Calculated properties

AgP2ScSe6 (space group P-31c), Sb dopant on a Se site
functional: r2SCAN+rVV10 with HSE06 band edges
remark: further charges may be stable
transition level above valence band (+3/+1): 0.28 eV
transition level below conduction band (+3/+1): 2.11 eV
transition level above valence band (+1/0): 0.57 eV
transition level below conduction band (+1/0): 1.81 eV
transition level above valence band (0/-1): 1.07 eV
transition level below conduction band (0/-1): 1.31 eV

Y3Zr3FeSb2 (space group P-62m), configurationally random alloy
functional: r2SCAN+rVV10
remark: The cell didn't keep the structure that is given, since the atoms of one kind of site moved 0.24 Å together, so its values are those of a distorted form
volume: 24 Å³ per atom

monoclinic O2Zr, N diffusing interstitially, triply positive
functional: HSE
remark: this method missed its lab check
migration barrier (within the (1 0 0) plane): 1.50 eV

B4Mo2NbW (space group Amm2), (102) surface plane, Mo-terminated, with 2 B and Nb beneath and, on the other side, W-terminated, with 2 B beneath
functional: r²SCAN
mean surface energy: 3.34 J/m²
mean tensile surface stress averaged over directions: 2.9 N/m

AlTaO4 (space group I41md), Fe on Ta's site, in the growth that favours it most
functional: r2SCAN with HSE06 band edges
formation energy with Fermi level at valence band top (charge +1): 2.11 eV
formation energy with Fermi level at valence band top (charge 0): 2.03 eV
formation energy with Fermi level at valence band top (charge -1): 3.42 eV
formation energy with Fermi level at valence band top (charge -2): 5.20 eV
formation energy with Fermi level at valence band top (charge -3): 9.30 eV

AlN, Pd dopant on an Al site
functional: r2SCAN with HSE06 band edges
emission width at 300 K (hole capture at charge -1): 0.49 eV

cubic In2O3, vacancy on the O sublattice neighboring a Sn dopant on an In site
functional: HSE
transition level above valence band (+3/+1): 2.12 eV
transition level below conduction band (+3/+1): 0.48 eV

HfS1.481Te0.519 (space group P-3m1), configurationally random alloy
functional: HSE
gaps to the conduction edge at other points (M): 1.16 eV
gaps to the conduction edge at other points (near k = (0, 0.29, 0.26)): 1.32 eV

ordered MnTe0.5Se1.5 (space group P-3m1)
functional: r2SCAN+rVV10
layer thickness between outermost nuclei: 3.42 Å
layer strain when freed: -2.1 %
layer spacing in the crystal: 5.77 Å
shortest contact between layers: 3.44 Å

As3SbTe6 (space group P2_1/m), (10-3) surface plane, Te-terminated, with AsTe, Sb, half a layer of Te and 2 Te beneath, from the bulk band edges
functional: HSE
electron affinity: 4.2 eV

MgO6Sr2Te (space group C2/m), Sb dopant on a Te site, under the most favorable growth conditions for the defect
functional: r2SCAN with HSE06 band edges
remark: further charges may be stable
formation energy with Fermi level in mid gap: -0.41 eV

α-quartz O2Si, Mg dopant on a Si site neighboring a Hf dopant on a Si site
functional: HSE
remark: the host may rearrange around Hf_Si–Mg_Si(0)
net spin moment (charge 0): 0 μB